Computed values

With r²SCAN+rVV10, we obtain for Zr3SSeTe4 (No. 156) (+2% biaxial strain in the (0001) plane) a perpendicular strain ε⊥ along the (0001) normal of -1.192 %.
With r2SCAN meta-GGA, we obtain for ordered AlP0.5As0.5 (No. 160) (+0.75% biaxial strain in the (0001) plane) a perpendicular strain ε⊥ along the (0001) normal of -0.368 %.
With r²SCAN+D3(BJ), we obtain for CdI2-type hafnium disulfide (+1.5% biaxial strain in the (0001) plane) a perpendicular strain ε⊥ along the (0001) normal of -0.668 %.
With r2SCAN meta-GGA, we obtain for NaH3N3C3O3Cl (No. 160) (-1.5% biaxial strain in the (0001) plane) a perpendicular strain ε⊥ along the (0001) normal of 1.643 %.